formula & symmetry & system & functional & remark & result \\
\hline
(2,4-dimethylpentadienyl)(ethylcyclopentadienyl)ruthenium adsorbed on bare α-MoO3(010) & - & coverage 0.77 × 10¹⁴ cm⁻², molecular state & r²SCAN+rVV10 & not checked against measurements; electrons probably enter the slab's conduction band, so it's sensitive to the cell and method & adsorption energy (negative if bound) -1.12 eV \\
LaAu & Pnma, #62 & r2SCAN-relaxed structure, b < c < a & HSE06 & - & mean Fermi velocity 4.54 ×10⁵ m/s \\
clean Ru(0001) surface & - & C atom (bonded to 3 H and C; one of 4 alike) of intact adsorbed Hf(NEtMe)4, 0.63 nm⁻² coverage & PBEsol ΔSCF on r²SCAN+rVV10 geometries & its lab check passed, but had no case like this & core-level C 1s binding energy (from the Fermi level, calibrated to one measured line) 284.61 eV \\
amorphous SiO2 with 4.1 OH per nm² & - & band of the Si-O stretch of OH bonded to Si (mixed with the motion of the slab's own bonds; the lower in wavenumber of 2 such; one mode per cell) at the reacting site before the step O-H* + O-SiMe2(NMe2)* → (O)2SiMe2* + HNMe2 (earlier: SiMe2(NMe2)2 binds at O-H and loses NMe2 as HNMe2), 1.5 nm² cell & rev-vdW-DF2 & not checked against measurements; one small patch, and a learned potential made the glass & infrared intensity (per cell, field normal to the surface) 8.8 km/mol \\
gas-phase electron-impact dissociative ionization ZnF(NH$_{2}$) + e⁻ → NH$_{2}$⁺ + ZnF + 2e⁻ & - & - & CCSD(T)//ωB97X-D3(BJ) & not checked against measurements & thermochemical threshold energy at 0 K 14.75 eV \\
Au(111) + 3.4 Br nm⁻² (terrace) & - & etch step *AuBr + *Br → AuBr2(g) (the Au is an adatom, and takes Br from the terrace), cell area 1.16 nm² & rev-vdW-DF2//r²SCAN+rVV10 & not checked against measurements & reaction energy (to the adsorbed products, before desorption) -0.50 eV \\
Hf(NEtMe)4 adsorbed on hydroxylated bixbyite Y2O3(111), with 3.1 bridging OH per nm² & - & coverage 0.52 per nm², reacted: HfC12H33N4 (with H from the surface, on O and Y) & HSE06-D3//r²SCAN+rVV10 & not checked against measurements; other products may be lower & reactive adsorption energy from the gas (negative if exothermic) -2.58 eV \\
gas-phase dissociative ionization e⁻ + SnMeCl3 → SnMeCl2⁺ + Cl + 2 e⁻ & - & - & PBE0-D3(BJ)//ωB97X-D3(BJ) & not checked against measurements & thermochemical threshold energy at 0 K 11.51 eV \\
amorphous Si3N4 with 4.3 NH2 and 4.3 NH per nm² & - & reaction N-H* + Hf(NEtMe)4 → N-Hf(NEtMe)3* + HNEtMe (Hf(NEtMe)4 = tetrakis(ethylmethylamido)hafnium) at a full inhibitor layer of butanal (bound by butanal → C4H8O*; 0.9 per nm²), 1.16 nm² cell & rev-vdW-DF2//r²SCAN+rVV10 & not checked against measurements; crowded by its periodic images; its edge-sharing tetrahedra may be unusually reactive; one patch of a glass that a learned potential made; the slab has a lower form & activation barrier (from the adsorbed state) 0.70 eV \\
tetragonal (P42/nmc) HfO$_{2}$ doped with 12.5 at.% Ce (cation basis) & - & fully relaxed Hf$_{28}$Ce$_{4}$O$_{64}$ supercell, one special quasi-random structure & LDA & not checked against measurements; the tetragonal cell is distorted, and is tetragonal only on average & mean optical permittivity 5.58 \\
clean Mo(110) surface & - & surface Mo atom (bonded to 10 Mo, and to N of the adsorbate; 0.1 Å above the adsorbate-free surface's top heavy atom) beside intact adsorbed SiMe3(NEt2), 0.89 nm⁻² coverage & RPBE ΔSCF on r²SCAN+rVV10 geometries & its lab check passed, but had no case like this & core-level Mo 3d5/2 binding energy (from the Fermi level, calibrated to one measured line) 227.77 eV; core-level Mo 3d5/2 binding-energy shift (relative to the substrate's own line) -0.13 eV \\
CH$_{3}$CH$_{2}$CHC(ads) on Al$_{3}$Sc(111) with Al/Sc termination & - & - & r²SCAN+rVV10//rev-vdW-DF2 & the same calculation in rev-vdW-DF2 missed its lab check & formation energy (against CH4(g) and H2(g)) 3.67 eV \\
HF-induced Si–Si bond breaking in water at a SiHF-Si edge position of the H-passivated Si10 cage mimicking Si(100) & - & plus 3 explicit H2O, etchant conc. 1 M, proceeding associatively & ωB97M-V/SMD//B3LYP-D4 & this method missed its lab check & electronic energy of the reactant complex relative to the separated reactants -22.3 kJ/mol; electronic energy of the first transition state relative to the separated reactants (Si-F forms and H transfer) -22.6 kJ/mol; electronic energy of the first intermediate relative to the separated reactants (adduct) -29.2 kJ/mol; electronic energy of the second transition state relative to the separated reactants (Si-Si breaks) 15.5 kJ/mol; electronic energy of the second intermediate relative to the separated reactants (with the bond broken and a new group on the center) 13.0 kJ/mol; electronic energy of the third transition state relative to the separated reactants (H transfer) 19.2 kJ/mol \\
Al vacancy on Al/Cu-terminated D513 Cu2Al3(11-20) & - & bulk-terminated surface & RPBE & the same calculation in r2SCAN missed its lab check on pure metals' adatoms; this ideal face wouldn't be stable in equilibrium & migration barrier (along [001]) 0.64 eV; activation energy of diffusion, formation plus migration (along [001], stoichiometric crystal at 300 °C) 1.21 eV; migration barrier (across [001]) 0.84 eV; activation energy of diffusion, formation plus migration (across [001], stoichiometric crystal at 300 °C) 1.41 eV \\
V_O in amorphous In-Ga-Zn-O (In:Ga:Zn = 5:1:6 at. ratio) & - & 162-atom cell, configuration 2 & r2SCAN & a learned potential made the glass; not checked against measurements & mean energy over all O sites, relative to the most stable form found (charge +2, each only locally relaxed) 1.42 eV; standard deviation of the energy over all O sites (charge +2, each only locally relaxed) 0.60 eV \\
beta-carborundum & - & Ni$_{\mathrm{Si}}$, total magnetic moment 0 μB for q = +2 and 1 μB for q = +1 & DD-r²SCAN & - & transition level above valence band (+2/+1) 0.20 eV; transition level below conduction band (+2/+1) 2.40 eV \\
gaseous Rh(O2CH) & - & name: (formato)rhodium & ωB97M-V//ωB97X-D3(BJ) & - & Rh 4d share of the orbital emptied by vertical ionization 96 %; O 2p share of the orbital emptied by vertical ionization 4 %; root-mean-square radius of the orbital emptied by vertical ionization 1.0 Å \\
bare β-Ga2O3(010) & - & reaction GaCl3* + NH3(g) → GaCl3(NH3)* at a top Ga atom (originally bonded to 3 O), 1.37 nm² cell & RPBE//r²SCAN+rVV10 & not checked against measurements; a state may be metastable; the surface is metastable, as it has a lower form & reaction energy of the ligand's uptake -0.55 eV \\
IrCuAl$_{2}$ & Cmme, #67 & geometry optimized at the r²SCAN level, axis convention a < c < b & r²SCAN + Boltzmann transport with a constant relaxation time & this method missed its lab check on Hall coefficients for a constant mean free path; a component's sign depends on the scattering that is assumed; so anisotropic that a polycrystal's value can lie far from the mean & ordinary weak-field Hall coefficient at 295 K (negative if electron-like) (field along a) 68.4 ×10⁻¹⁰ m³/C; ordinary weak-field Hall coefficient at 295 K (negative if electron-like) (field along b) 30.3 ×10⁻¹⁰ m³/C; ordinary weak-field Hall coefficient at 295 K (negative if electron-like) (field along c) 27.5 ×10⁻¹⁰ m³/C; ordinary weak-field Hall coefficient at 295 K (negative if electron-like) (averaged over directions) 42.1 ×10⁻¹⁰ m³/C \\
baddeleyite (zirconium(IV) oxide) & - & H$_{\mathrm{O}}$, substitutional on Wyckoff letter e (multiplicity 4), CN(Zr) = 3, CN(O) = 1, overall mean neighbour distance 2.21 Å & HSE06 & a charge may not be stable; this method missed its lab check on levels & emission width at 300 K (hole capture at charge 0) 0.63 eV \\
β-phase Ga$_{2}$O$_{3}$ (C2/m) at a doping level of 1.6×10²¹ cm⁻³ (Ta substituting for 4.17% of the Ga atoms) & - & ordered neutral dopants, site CN = 6 (O neighbors), undoped-host lattice (r2SCAN), w/o SOC & TASK on r²SCAN geometries & the same calculation in HSE06 missed its lab check; dopant states pin the Fermi level, so the carrier count is an estimate & calculated change in the band gap on doping (between the host-like band edges) 0.127 eV \\
Rh(MeCp)(chd) adsorbed on Rh(111) & - & chd: 1,3-cyclohexadiene & rev-vdW-DF2 & this method missed its lab check on binding energies & harmonic free energy of adsorption at 10 Pa (200 °C) -0.07 eV; harmonic free energy of adsorption at 10 Pa (300 °C) 0.20 eV; harmonic free energy of adsorption at 10 Pa (400 °C) 0.47 eV \\
glassy In$_{2}$O$_{3}$ & - & O atom (bonded to 4 In; 2.78 Å from the defect) at an O vacancy holding one H (charge +1; as H on metal; the missing O was bonded to 3 In; nearest metals In at 1.9 Å, In at 2.0 Å, In at 2.9 Å, In at 3.6 Å and In at 3.7 Å) & HSE06 on r²SCAN geometries & such values missed their lab check; a learned potential made the glass & quadrupole coupling C_Q of ¹⁷O 2.90 MHz \\
amorphous InGaZnO$_{4}$ generated with a cooling rate of 270 K/ps & - & Ga atom (neighbours O at 1.78, 1.84, 1.92 and 1.93 Å; nearest metal Ga at 2.73 Å; 2.01 Å from the defect) at an O vacancy (charge +2; the missing O was bonded to 1 Ga and 2 Zn; nearest metals Ga at 2.0 Å, Ga at 3.0 Å, Zn at 3.0 Å, Zn at 3.0 Å and Ga at 3.1 Å) & r²SCAN ΔSCF & not checked against measurements; a learned potential made the glass; includes a lasting rearrangement of the glass; without the cell's charged background, about 0.2 eV higher per unit of positive charge & core-level Ga 2p binding-energy shift (relative to its element's mean in the defect-free film) 0.80 eV \\